Simulation summary

We ran GGA-PBEsol on V2AlB6 [P6/mmm] and found that its bulk modulus B is 266 GPa.